| compound | space group | system | theory | remark | result | experiment |
|---|---|---|---|---|---|---|
| LuO<sub>2</sub> | No. 12 | - | PBEsol | without LO-TO splitting | ω<sub>max</sub>(Γ) 895 cm⁻¹ | - |
| NiAu2CuSn2 | Immm | at 4 GPa | r2SCAN | - | lowest zone-centre optic mode frequency (negative when imaginary) 54.38 cm⁻¹ | - |
| full-Heusler Ba<sub>2</sub>AuSb | - | - | rVV10 | - | calculated bandgap 0.60 eV | - |
| Sr<sub>2</sub>Ni<sub>2</sub>In<sub>5</sub>Sn | No. 5 | - | MACE-MPA-0 (machine-learned potential) | - | V/N 25.2 Å³ per atom | - |
| YNbS<sub>4</sub> | No. 15 | - | r2SCAN | - | hole conductivity effective mass (directional harmonic mean) 0.442 mₑ | - |
| Mg<sub>3</sub>ZnO<sub>4</sub> | No. 187 | +0.75% equibiaxial strain in (0001) | PBEsol | - | V/N 11.2 Å³ per atom | - |
| InGa<sub>3</sub>PSb<sub>2</sub>As | No. 25 | - | HSE06 | without LO-TO splitting | ω<sub>max</sub>(Γ) 318 cm⁻¹ | - |
| MgCd<sub>3</sub>SeTe<sub>3</sub> | No. 38 | - | WC | doubtful: it includes the strain energy of another functional's geometry | ΔE<sub>f</sub> -0.52 eV atom⁻¹ | - |
| ZrPt<sub>3</sub>Si<sub>2</sub> | No. 191 | - | LDA (VWN) | - | N(E) within ~0.2 eV of E<sub>F</sub> 0.746 states/eV per atom | - |
| Ga2AlP2As | I-4m2 | at 4 GPa | r2SCAN | without LO-TO splitting | ω<sub>max</sub>(Γ) 459 cm⁻¹ | - |
| HfWNbC<sub>3</sub> | No. 107 | - | PBEsol+DMFT | - | max. long-lived d moment (PM state) 0.040 μB; largest instantaneous d-shell magnetic moment 1.654 μB; quasiparticle mass enhancement factor m*/m<sub>b</sub> 1.018 | - |
| MgVI<sub>4</sub> | No. 166 | +3.6% strain along the [11-20] axis, no transverse cell relaxation | SCAN+rVV10 | - | magnetic moment 0.50 Bohr magnetons per atom | - |
| rhombohedral graphite (carbon) | - | -2.4% equibiaxial strain in (0001) | SCAN+rVV10 | - | energy difference ΔE with respect to the unstrained lattice 43.98 meV per atom; ⟨σ<sub>∥</sub>⟩ (tension positive) -35.24 GPa | - |
| IrPtAl<sub>2</sub> | No. 65 | - | HSE06 | - | bulk modulus B<sub>0</sub> 229 GPa | - |
| Mn (manganese) | No. 225 | - | LDA | - | highest Γ-point phonon frequency of the simulation cell 285.7 cm⁻¹; Poisson's ratio (Voigt–Reuss–Hill average) 0.305; isotropic aggregate V<sub>P</sub> 7.670 km s⁻¹; v<sub>t</sub> (polycrystal) 4.060 km s⁻¹; Debye temperature from elastic constants 625.4 K | Mn (A12, I-43m): transverse speed of sound = 3280 m/s, or 3.28 km/s; Mn (phase not stated): Debye temperature = 410 K (calorimetric, low temperature); Mn (α, I-43m): longitudinal speed of sound = 5560 m/s (293 K); Mn (α, complex cubic, I-43m): Poisson's ratio = 0.24 |
| KTlTe<sub>2</sub> | No. 140 | - | BEEF-vdW | - | arithmetic mean of the Voigt and Reuss shear moduli 8.52 GPa; E<sub>VRH</sub> 21.67 GPa; stiffness matrix element C11 26.37 GPa; stiffness matrix element C12 11.60 GPa; stiffness matrix element C13 7.12 GPa; stiffness matrix element C33 39.19 GPa | - |